Compound & Space group & System & Theory & Remark & Result \\
\hline
AlNbO4 & I41md & - & DFT-r2SCAN & - & formation enthalpy -3.10 eV per atom \\
Au3Ag3Sn2 & P-6m2 & on the lattice of Ni3Ag3Sn2 & DFT-r2SCAN & - & calculated band gap 0.00 eV \\
copper zinc bromide Cu$_2$ZnBr$_4$ & P$\bar{4}$2m & - & GFN1-xTB (tight binding) & doubtful & reciprocal of the direction-averaged inverse hole effective mass 3.389 m0 \\
Sr2Au2AsPO8 & Amm2 & - & DFT-PBEsol & - & cell volume per atom 14.6 Å^3/atom \\
rubidium scandium telluride RbScTe$_2$ & R$\bar{3}$m & +1% strain along [1$\bar{1}$00], no Poisson relaxation & DFT-r2SCAN & - & mean nearest-neighbour (NN) spacing 3.138 Å; smallest first-neighbour distance of tellurium 2.974 Å; d$_{max}$ from Te to its first coordination shell 2.988 Å \\
CoAu$_2$Ba$_2$O$_2$Se$_2$ & I4/mmm & at the lattice parameters of Ba$_2$Ag$_2$CoO$_2$Se$_2$ & DFT-HSE06 & - & magnetization M 0.33 μB/atom \\
PbCdGeO$_4$ & Pmc2$_1$ & - & DFT (LDA) & - & cell volume per atom 13.3 Å^3/atom \\
magnesium cadmium mercury telluride Mg$_2$Cd$_2$HgTe$_5$ & R3m & under biaxial strain of -3.6% in the (0001) plane, other dimensions fixed & DFT-HSE06 & - & calculated E$_g$ (direct) 1.494 eV; strain energy E$_s$ 27.79 meV per atom; average in-plane normal stress (+ tensile, − compressive) -3.827 GPa \\